Computed values

- Ni2Se3O8 (space group C2/c): PBE+U net magnetization 0.00 μ_B/atom
- PbSrTi2O6 (space group Fm-3m, #225), at the lattice parameters of BaSrTi2O6: LDA VRH shear modulus G 106.0 GPa, polycrystalline Young's modulus (Hill) 266.1 GPa, C11 321.6 GPa, C12 110.9 GPa, C44 106.5 GPa
- WMoTe4 (space group P-6m2, #187): GGA-PBE (remark: doubtful: it includes the strain energy of another functional's geometry) E_form -0.15 eV/atom
- Ru4SiGe (space group P-6m2, #187): GGA-PBE E_form -0.02 eV/atom